Calculated properties

Calculations on Nb6Mo5Pt [Immm] with PET-OMat-S (machine-learned potential) yield a formation energy of -0.18 eV atom⁻¹.
With MACE-MPA-0 (machine-learned potential), we obtain for MgMnRhPt [F-43m] an arithmetic mean of the Voigt and Reuss shear moduli of 50.88 GPa, a modulus of elasticity (Hill average) of 137.6 GPa, an elastic modulus C11 of 179.7 GPa, an elastic modulus C12 of 143.2 GPa, an elastic modulus C44 of 98.02 GPa and a Poisson's ratio (Hill) of 0.352.